GGA-PBEsol gives Pb3GeSi6 (#160) (on the lattice of Sn3GeSi6) a density of states within about 0.2 eV of the Fermi energy of 0.155 states/eV per atom. GGA-PBEsol gives CuS (#186) a density of states within about 0.4 eV of the Fermi energy of 0.756 states/eV per atom. MACE-MPA-0 (machine-learned potential) gives TaVGa (Imma) (+0.5% biaxial strain in the (100) plane) a cell volume per atom of 15.4 Å³ per atom. rVV10 gives Ti2Mo2S5Te3 (#156) (+1.5% uniaxial strain along [1-100]) a density of states within about 0.4 eV of the Fermi energy of 0.504 states/eV per atom, a ΔE vs. the undeformed cell of 1.081 meV per atom and a longitudinal stress in uniaxial tension (+) or compression (−) of 1.096 GPa. PET-MAD-S 1.6 (machine-learned potential) predicts that InGa5As3Sb3 (#156) (+2.4% biaxial strain in the (0001) plane, other dimensions held) has a ΔE vs. the undeformed cell of 12.32 meV per atom and an average in-plane stress (σ_xx + σ_yy)/2 (tensile > 0) of 2.910 GPa. AM05 predicts that Zr2InAs (#160) has a density of states within about 0.2 eV of the Fermi energy of 0.521 states/eV per atom and a mean Fermi speed of 3.758 10⁵ m/s. HISS gives Al4N2PAs (#121) (remark: without LO-TO splitting) a highest optical phonon frequency at Γ of 567 cm^-1. GGA-PBEsol gives Cd2AgAlTe4 (#121) (remark: doubtful) a ⟨ε_∞⟩ of 9.051 and a n_avg (long-wavelength limit, mean over directions) of 3.009. BEEF-vdW gives HgGeS (#156) (-2.4% biaxial strain in the (0001) plane) a cell volume per atom of 29.0 Å³ per atom. MACE-MPA-0 (machine-learned potential) predicts that In2CuO4 (#139) has a cell volume per atom of 12.0 Å³ per atom. PET-OMat-S (machine-learned potential) predicts that AgBa2Br5 (#15) has a lowest optical phonon frequency at Γ (imaginary shown as negative) of 14.64 cm^-1. HSE predicts that YTaAs (#139) (+0.75% biaxial strain in the (001) plane) (remark: doubtful: the k-mesh, or the interpolation on it, may be too coarse) has a density of states within about 0.2 eV of the Fermi energy of 0.510 states/eV per atom. DFT-LDA gives Sn2GePb2 (#166) a lowest optical phonon frequency at Γ (imaginary shown as negative) of 18.30 cm^-1. r²SCAN predicts that In2GaTe3 (#164) has an ab-plane electron-phonon resistivity at 300 K of 36.02 μΩ-cm, a phonon resistivity ρ_ph parallel to c at T = 300 K of 34.16 μΩ-cm, an electron-phonon coupling constant λ of 0.734 and an electronic mean free path at T = 300 K of 4.775 nm. GGA-PBEsol predicts that BaFeAsO6 (#149) (on the lattice of BaRuAsO6) has a lowest optical phonon frequency at Γ (imaginary shown as negative) of 85.20 cm^-1. HISS gives CoCu2 (#164) a net magnetization of 0.64 μB per atom. MACE-MPA-0 (machine-learned potential) gives NaAgS (#187) a cell volume per atom of 22.5 Å³ per atom. DFT-LDA predicts that Cs5AuO2Te (#123) (remark: doubtful) has a static relative permittivity of 10.6. PET-OMat-S (machine-learned potential) gives Hg3SnS2Te2 (#156) (at 6 GPa) a cell volume per atom of 29.1 Å³ per atom. GGA-PBEsol gives CrGa (#63) a ρ of 7.872 g/cm³, an average nearest-neighbor distance ⟨d_NN⟩ of 2.436 Å, a lattice parameter a of 2.575 Å, a unit cell dimension b of 9.729 Å, a c of 4.101 Å and an average nearest-neighbor distance at the 11-coordinate Cr site of 2.652 Å. HSE predicts that LiCdPO4 (#82) has a calculated E_g^dir of 5.775 eV. GGA-PBEsol predicts that WRu2Li (#225) has a density of states within about 0.2 eV of the Fermi energy of 0.725 states/eV per atom, a mean Fermi speed of 4.104 10⁵ m/s, a direction-averaged Drude plasma frequency of 5.096 eV and a ⟨ρλ⟩ (orientational average) of 8.351 10⁻¹⁶ Ω m². GGA-PBEsol predicts that CaAuSb (#186) (-1.2% uniaxial strain along [1-100]) has a density of states within about 0.2 eV of the Fermi energy of 0.061 states/eV per atom, a ΔE vs. the undeformed cell of 0.962 meV per atom and a longitudinal stress in uniaxial tension (+) or compression (−) of -1.095 GPa. r²SCAN predicts that Cs2TiBr6 (Fm-3m) has a cell volume per atom of 35.2 Å³ per atom. PET-MAD-S 1.6 (machine-learned potential) gives InGaYP3 (#186) an enthalpy of formation of -0.63 eV per atom. r²SCAN gives In5P2As2Sb (#44) a calculated band-gap energy of 0.17 eV. GGA-PBEsol gives MgLuNS (#123) (remark: doubtful: the k-mesh, or the interpolation on it, may be too coarse) a ⟨ε_∞⟩ of 8.976. GGA-PBEsol predicts that Ta2AuAl (#139) has a resistivity ρ at 300 K of 14.1 μΩ-cm. vdW-DF3-opt1 gives BaRu2GeAs (#107) an enthalpy of formation of -0.57 eV per atom. HSE gives LiIO3 (P63) (at 2.5 GPa) a calculated band-gap energy of 4.86 eV. As measured, LiIO3 (P63) at ambient pressure has an optical gap of 4.0 eV (single crystal, approximate one-photon absorption edge). GGA-PBEsol predicts that TaPd (#129) (+0.8% uniaxial strain along [100]) has a lowest optical phonon frequency at Γ (imaginary shown as negative) of 133.1 cm^-1. EAM (force field) gives Au3Cu5 (Cmmm) (-2.4% biaxial strain in the (001) plane) (remark: without LO-TO splitting) a highest optical phonon frequency at Γ of 236 cm^-1.